DFT results

Compound	Space group	System	Method	Remark	Result
β-Si3N4	-	Mn_Si defect, charge 0, spin 3/2, about Cs symmetry, nucleus: Mn with 4 N at 1.80 to 1.85 Å, part of the defect and with the most spin	r²SCAN on HSE06 geometries	not checked against measurements	e²Qq/h (⁵⁵Mn) -81.0 MHz
4H-SiC	-	Mn_Si defect, 4H polytype, charge -1, spin 2, on the quasi-cubic site of Si, about Cs symmetry, nucleus: Mn with 4 C at 2.01 to 2.04 Å, part of the defect and with the most spin	HSE06	not checked against measurements	e²Qq/h (⁵⁵Mn) 91.2 MHz; EFG asymmetry parameter η 0.40
diamond cubic Si	No. 227	Mn_Si defect, charge 0, spin 3/2, about C3v symmetry, nucleus: Mn with 4 Si at 2.42 to 2.48 Å, part of the defect and with the most spin	PBEsol on HSE06 geometries	not checked against measurements; may be spin-contaminated; rough, as it's sensitive to the k-mesh	e²Qq/h (⁵⁵Mn) -61.9 MHz
bixbyite In2O3	-	Mn_In defect, charge +1, spin 3/2, on the In site with 6 O at a mean 2.18 Å, about S6 symmetry, nucleus: Mn with 6 O at 1.96 Å, part of the defect and with the most spin	PBEsol on HSE06 geometries	not checked against measurements	e²Qq/h (⁵⁵Mn) 9.21 MHz